Simulation summary

pristine copper (111) substrate, surface Cu atom (bonded to 9 Cu, and to Mo of the adsorbate; 0.2 Å below the adsorbate-free surface's top heavy atom) beside intact adsorbed MoCl5, coverage 1.14 per nm²
functional: RPBE ΔSCF on r²SCAN+rVV10 geometries
remark: its lab check passed, but had no case like this; may include a change of magnetic state
BE(Cu 2p3/2) relative to the Fermi edge with single-line experimental calibration: 932.84 eV
Cu 2p3/2 BE shift from the substrate signal: 0.03 eV